DFT results

Within HSEsol, an ultrathin sheet of Ga₂TeSe (remark: doubtful) is found to have an electron affinity of 3.82 eV.

Within r²SCAN, a sheet of W2MoS6 is found to have an electron affinity of 4.22 eV.

A sheet of CdBr2 (+2% uniaxial strain in its plane, at right angles to a shortest lattice vector, other dimensions held) was studied in LDA, where its electron affinity equals 4.20 eV.

A sheet of PbFI was studied in LDA, where its electron affinity equals 4.53 eV.

Within r²SCAN, an ultrathin sheet of B₂NSb (biaxial in-plane strain ε = +1.5%) is found to have an electron affinity of 4.33 eV.

An ultrathin sheet of ScSb₃Se₄Te₂ (+3% in-plane uniaxial strain perpendicular to the shortest lattice vector, other dimensions fixed) was studied in GGA-PBEsol (remark: doubtful), where its electron affinity equals 4.91 eV.

An ultrathin sheet of BiSbTe₃ (uniaxially strained by +4% along a shortest lattice vector, transverse dimensions unchanged) was studied in GGA-PBEsol, where its electron affinity equals 4.71 eV.

Within WC, a sheet of WS2 (-0.5% biaxial strain in its plane) is found to have an electron affinity of 3.63 eV.

Within r²SCAN, a sheet of SnMoS4 (+0.8% biaxial strain in its plane) is found to have an electron affinity of 5.91 eV.

Within GGA-PBEsol, an ultrathin sheet of CrOCl (uniaxial strain of +0.5% in the sheet plane, transverse to the shortest primitive vector) is found to have an electron affinity of 4.93 eV.

An ultrathin sheet of ZnCl₂ (biaxial in-plane strain ε = +1.5%) was studied in PBEsol+U, where its electron affinity equals 2.98 eV.

An ultrathin sheet of GeBiSbTe₄ (biaxial in-plane strain ε = +1.2%) was studied in SCAN (remark: doubtful), where its electron affinity equals 5.06 eV.

Within rMS-RPBEl, an ultrathin sheet of Pb₂SeTe (remark: doubtful) is found to have an electron affinity of 3.19 eV.

An ultrathin sheet of Sn₂SeTe (biaxial in-plane strain ε = -1%) was studied in GGA-PBEsol, where its electron affinity equals 3.50 eV.

Within LDA, an ultrathin sheet of InTe is found to have an electron affinity of 3.98 eV.